Formula  Symmetry  Functional  Theoretical VBM–CBM gap [eV]
Lu1 O6 Te1 Ti1  #149  DFT (PBE)  0.00
Ag2 K3 O2 Rb3  #47  PBE0  1.75
Cl1 N1 Sr2  #166  HSE06@PBE  2.94
ordered In₀.₁₂₅Al₀.₈₇₅N  #123  HSE06@PBE  3.60